Calculated properties

Ba2OHI in C2/m, #12 by r2SCAN+D3(BJ)-ATM => electron effective mass 1.17 m_e
Pb4CdTe5 in C2/m, #12 by HISS (remark: doubtful) => electron effective mass 0.14 m_e
RbK4F5 in C2/m by r2SCAN => electron effective mass 0.53 m_e
SrCO3 (strontium carbonate) in P2_1/m, #11 by TASK => electron effective mass 1.86 m_e